formula & symmetry & system & functional & energy of formation of the defect with the Fermi energy at the gap centre, in the growth limit that favours it [eV] \\
\hline
Sm2As4O9 & P-1 & Ge on the As site (Ge_As) & the study of a defect (r2SCAN+rVV10, against HSE06's band edges) & 1.36 \\
alacranite (As8S9) & P2/c & Si on the As site (Si_As) & the study of a defect (r2SCAN+rVV10, against HSE06's band edges) & 1.77 \\